rhombohedral LiCaI3 in R3c, #161, temperature: 300 by PET-OMAD, anharmonic (SCPH), static frequency at 300 K (on a structure that the potential relaxed and DFT didn't) → lowest static optical phonon frequency at Γ (SCPH, ML potential, 300 K) 36 cm⁻¹
cubic Ba2ScSbO6 in Fm-3m, #225 by r2SCAN → formation enthalpy -2.96 eV atom⁻¹
trigonal LiYAu2P2 in P-3m1, #164 by r2SCAN → V/N 18.4 Å3/atom
orthorhombic NaIO3 (sodium iodate) in Pnma, #62 by r²SCAN+rVV10 → net magnetization 0.00 μB per atom
tetragonal Rb2Tl2I5Br3 in P4mm, #99 by HSE06 → calculated energy gap 2.75 eV
monoclinic Pb2(NO3)F3 in Cm, #8 by HSE06 → calculated energy gap 4.42 eV
BiAsO3 in P21/c by HSE06+D3 (remark: without LO-TO splitting) → top zone-centre optical mode 795 cm⁻¹
tetragonal HgInAlTe4 in I-4, #82 by r2SCAN → formation enthalpy -0.45 eV atom⁻¹
tetragonal Na4MgGe in P4/nmm, #129 by r2SCAN → V/N 31.4 Å3/atom
C16 copper dialuminide by r2SCAN → solar absorptance of a flat surface 22 %, Q_LSP (−ε′/ε″) at 800 nm 0.74, 800 nm reflectivity 72 %, visible light transmittance of a film 10 nm thick 11 %, reflectance contrast between polarisations at 800 nm 12 points
monoclinic palladium diselenide by optB86b-vdW → net magnetization 0.00 μB per atom
orthorhombic MgIrH3 in Cmcm, #63 by PBEsol → V/N 8.5 Å3/atom
TlI in Fm-3m by r²SCAN+rVV10 → effective hole mass m_h* along the direction of largest mass 0.39 mₑ, splitting between the top two valence bands at the VBM 1.37 eV, minimum interband spacing to the next-higher band over near-edge electron states 1.28 eV, minimum splitting between the top two valence bands near the VBM 1.26 eV
tetragonal Hf2TiSb in I-42m, #121 by r²SCAN, from the Fermi surface → mean intraband plasma frequency 1.48 eV
SnI2 in Pmmn by rev-vdW-DF2 → formation enthalpy -0.49 eV atom⁻¹; vs measured: SnI2 (C2/m): formation enthalpy = -0.4975 eV/atom (298 K)
Ti2NH2 in P-3m1 by isotropic Eliashberg theory in PBEsol → superconducting T_c within the isotropic approximation to Eliashberg theory 0.6 K
monoclinic Sn2SeBr2 in P21/m, #11 by r²SCAN+rVV10 → low-frequency dielectric constant 39.1
NaZn4SbTe3 in P63mc by r2SCAN → calculated E_g^dir 1.32 eV, calculated E_g (with SOC) 1.09 eV
orthorhombic RbKSn4 in Imm2, #44 by r²SCAN, for the best-conducting or the mean polarisation (remark: above a zero of ε1 at 0.65 eV that is too damped to count) → lowest plasmon excitation energy (polarization-averaged or polarized along the best-conducting direction) 11.05 eV
triclinic ScP3O8F2 in P1, #1 by r2SCAN → calculated energy gap 5.89 eV
orthorhombic LiSrP in Pnma, #62 by HSE06 → calculated E_g^dir 1.89 eV
trigonal PbLaSbO6 in P312, #149 by DD-r²SCANH with spin-orbit coupling → E_g^dir − E_g (DD-r2SCANH) 0.09 eV
pre-perovskite PbTiO3 in I4/m, temperature: 300, bands: hse06, carriers: holes, doping: 19 by AMSET (r²SCAN's bands fitted to HSE06's, with spin-orbit coupling) → μ_p at 300 K from AMSET 12 cm2/V·s, AMSET hole mobility along the second-best axis at 300 K 15 cm2/V·s, fraction of hole scattering due to polar phonons in the pure crystal at 300 K 100 %, Fröhlich scattering rate for holes in the pristine material at 300 K 136.6 per ps, μ_h (p = 10¹⁹ cm⁻³, 300 K, AMSET) 18 cm2/V·s, AMSET electrical conductivity at 300 K for a hole concentration of 10¹⁹ cm⁻³ 29 S/cm
rhombohedral Mo2CuBe3 in R-3m, #166 by PBEsol → logarithmic average phonon frequency ω_log 34.1 meV, clean-limit London penetration depth 48 nm, clean-limit coherence length 672 nm, λ⟨ω²⟩ 727 meV²
tetragonal Lu4Pt3 in P4/mmm, #123 by r2SCAN → mass density 13.77 g cm⁻³, decomposition energy ΔE_d (compound minus competing phases) 91 meV per atom, E_coh 6.06 eV atom⁻¹, density of states at the Fermi energy 0.75 per eV per atom
hexagonal BaAgBi in P63/mmc, #194 by r2SCAN → calculated energy gap 0.00 eV
GaC2N3 in Cmcm by optB86b-vdW → formation enthalpy 0.34 eV atom⁻¹
trigonal SbTeCl in P3m1, #156 by r²SCAN+rVV10 → calculated Kane energy parameter of the lowest vertical band-to-band transition 0.72 eV, calculated energy of the absorption threshold above the fundamental gap 0.44 eV
TbPd2P2 in I4/mmm by r2SCAN → V/N 16.5 Å3/atom
trigonal Mg2HgTe3 in P3m1, #156 by r²SCAN+rVV10 with independent particles and r²SCAN+rVV10's gap → ε_∞ (IPA) 7.42, spread in the absorption edge across light polarizations 0.36 eV
cubic LiTi2Mo in Fm-3m, #225 by r2SCAN → formation enthalpy 0.14 eV atom⁻¹
orthorhombic CaTe3 in Cmcm, #63 by r²SCAN+rVV10 → net magnetization 0.00 μB per atom